Calculated properties

[r²SCAN] Gd₃Y₁₃O₂₄(001) slab (No. 5), YO₂ termination above Y₂O, from the bulk band edges: ionization potential = 5.16 eV
[r2SCAN+rVV10] Ba4Cr2US9 (P321), (11-20) surface, ending in 3 Ba over Ba2S5, from the bulk band edges: ionization potential = 3.54 eV